Simulation summary

At the PET-OMat-S (machine-learned potential) level, tetragonal Y₄LuP₅ (#87) shows a G$_H$ of 57.48 GPa, an isotropic Young's modulus in the Voigt–Reuss–Hill (VRH) scheme of 140.4 GPa, a single-crystal elastic constant C11 of 181.6 GPa, a single-crystal elastic constant C12 of 42.20 GPa, a single-crystal elastic constant C13 of 28.05 GPa and a single-crystal elastic constant C33 of 196.0 GPa.
According to rSCAN, HfPdNiGa (F-43m) (remark: doubtful: it includes the strain energy of another functional's geometry) has a ΔH$_f$ of -0.62 eV/atom.
At the r²SCAN level, rhombohedral Y$_2$IrPd$_3$ (R-3m, #166) shows a volume of 18.4 Å³ per atom.
At the PET-MAD-S 1.6 (machine-learned potential) level, monoclinic Li$_2$HgSnS$_2$Te$_2$ (C2, #5) shows a lowest zone-center optical phonon frequency (negative if imaginary) of 37.94 cm^-1.
According to GGA-PBEsol, orthorhombic GeSiO$_4$ (C222$_1$, #20) ((010)-plane biaxial strain: +1.5%) has a strain energy per atom of 0.419 meV/atom and an average of the two in-plane principal stresses (tension taken as positive) of 0.670 GPa.
At the HSE level, monoclinic Ba$_2$SnTe$_3$ (C2/c, #15) (under an applied pressure of 4.5 GPa) shows a calculated minimum direct band gap of 1.865 eV.
At the SevenNet-0 (machine-learned potential) level, Sc2BiSbO6 (R3) shows a G$_H$ of 33.15 GPa, an isotropic Young's modulus in the Voigt–Reuss–Hill (VRH) scheme of 81.36 GPa, a single-crystal elastic constant C11 of 137.5 GPa, a single-crystal elastic constant C12 of 58.38 GPa, a single-crystal elastic constant C13 of 8.14 GPa and a single-crystal elastic constant C33 of 69.34 GPa.
At the r2SCAN+D3(BJ)-ATM level, triclinic C$_8$H$_7$BrS$_2$ (P-1, #2) (remark: without LO-TO splitting) shows a top zone-centre optical mode of 3231 cm^-1.